DFT results

crystal, space group, case, theory, remark, Fermi contact hyperfine parameter a of ¹¹⁵In [MHz], "axial component of the ¹¹⁵In hyperfine tensor, (A∥ − a_iso)/2 [MHz]"
IGZO (InGaZnO4), "P2/m, No. 10", "(V_O + V_Zn) complex, Ga and Zn ordered in rows, charge +1, spin 1/2, on the O site with 2 Ga and 2 Zn at a mean 1.99 Å, about C1 symmetry, nucleus: In with 6 O at 2.13 to 2.21 Å, 2.21 Å from the atom with the most spin", r²SCAN on HSE06 geometries, the isotropic part lacks core polarization, -126, -1.55
cubic indium(III) oxide, -, "Mg_In defect, charge +1, spin 1, on the In site with 6 O at a mean 2.19 Å, about C1 symmetry, nucleus: In with 6 O at 2.13 to 2.20 Å, 2.2 Å from the atom with the most spin", HSE06, "a lower, rearranged state exists; the isotropic part lacks core polarization", -59.7, -1.48